Calculated properties

Calculations on interstitial H in amorphous InGaZnO4 of low density (4.75 g/cm³) (168-atom sample no. 4) with HSE06 + transition-state theory with r2SCAN prefactors (remark: a learned potential made the glass; the activation energy is too high, to judge by measurements) yield a log10 of the defect diffusion coefficient in cm²/s for charge state +1 at 100 °C of -19.9, a log10 of the defect diffusion coefficient in cm²/s for charge state +1 at 200 °C of -15.9, a log10 of the defect diffusion coefficient in cm²/s for charge state +1 at 300 °C of -13.4 and a log10 of the defect diffusion coefficient in cm²/s for charge state +1 at 400 °C of -11.7.